A Ti_C center in 3C-SiC (charge +2, Ti relaxed off the site, like an interstitial beside a vacancy) was studied in PBEsol (partly with r²SCAN force constants) + T-matrix (remark: not checked against measurements; the defect's scattering is probably a little low; a charged defect's resonance can depend on the cell's size; from a small supercell, whose images affect the defect strongly), where its lowest phonon scattering resonance frequency (sharp or broad) from phase-shift analysis equals 5.2 THz.